Simulation summary

## Na2In2Se3S (C2, No. 5)
r2SCAN with spin–orbit coupling results
energy separation of the spin-split valence bands: 5 meV
spin-splitting coefficient α_VB: 0.14 eV Å
spin-orbit-induced spin splitting in the conduction band: 0.00 meV
conduction-band spin-splitting coefficient α: 0.09 eV Å

## RhGeTe (P21/c, No. 14)
r2SCAN with spin–orbit coupling results
energy separation of the spin-split valence bands: 0.00 meV
spin-splitting coefficient α_VB: 0.00 eV Å
spin-orbit-induced spin splitting in the conduction band: 0.00 meV
conduction-band spin-splitting coefficient α: 0.00 eV Å

## La2TiP2N6 (R-3m, No. 166)
r2SCAN with spin–orbit coupling results
energy separation of the spin-split valence bands: 0.00 meV
spin-splitting coefficient α_VB: 0.00 eV Å
spin-orbit-induced spin splitting in the conduction band: 0.00 meV
conduction-band spin-splitting coefficient α: 0.00 eV Å

## Rb3NpO4(OH)2·H2O (P21/c, No. 14)
r2SCAN with spin–orbit coupling results
energy separation of the spin-split valence bands: 0.00 meV
spin-splitting coefficient α_VB: 0.00 eV Å
spin-orbit-induced spin splitting in the conduction band: 0.00 meV
conduction-band spin-splitting coefficient α: 0.00 eV Å

## Ca4GeSe5 (I4, No. 79)
r2SCAN with spin–orbit coupling results
energy separation of the spin-split valence bands: 0.00 meV
spin-orbit-induced spin splitting in the conduction band: 0.00 meV

## ZnZrNb2O8 (P2)
r2SCAN with spin–orbit coupling results
energy separation of the spin-split valence bands: 2 meV
spin-orbit-induced spin splitting in the conduction band: 6 meV
conduction-band spin-splitting coefficient α: 0.05 eV Å

## BaSr3Pb2 (Pmc21)
r2SCAN with spin–orbit coupling results
energy separation of the spin-split valence bands: 10 meV
spin-splitting coefficient α_VB: 0.42 eV Å
spin-orbit-induced spin splitting in the conduction band: 0.00 meV
conduction-band spin-splitting coefficient α: 0.23 eV Å

## RbKPtS2 (Imm2)
r2SCAN with spin–orbit coupling results
energy separation of the spin-split valence bands: 0.00 meV
spin-orbit-induced spin splitting in the conduction band: 5 meV